Computed values

amorphous Ga2O3, Ga atom (with a share of the trapped electrons; neighbours O at 1.90, 1.93, 2.05 and 2.19 Å; nearest metal Ga at 2.36 Å; 1.92 Å from the defect) at an O vacancy holding one H (charge -1; as H on metal; the missing O was bonded to 3 Ga; nearest metals Ga at 1.7 Å, Ga at 1.9 Å, Ga at 2.2 Å, Ga at 2.7 Å and Ga at 3.2 Å) | r2SCAN (remark: such values missed their lab check; a learned potential made the glass; metals trap two of the electrons, and in HSE06 such forms are almost never as stable as charge +1) | NQCC C_Q for Ga-71 -29.4 MHz | quadrupolar asymmetry 0.63
amorphous In-Ga-Zn-O (In:Ga:Zn = 2:3:1), Ga atom (bonded to 4 O at 1.77 to 1.88 Å), defect-free quenched configuration #1 | HSE06 on r2SCAN geometries (remark: such values missed their lab check; a learned potential made the glass) | NQCC C_Q for Ga-71 -14.6 MHz